Crystal  Space group  Functional  Atomisation energy per atom within the random phase approximation (RPA) [eV atom⁻¹]
Co2MgB2  I4/mmm  the RPA on formation and cohesion (on PBEsol's orbitals)  4.44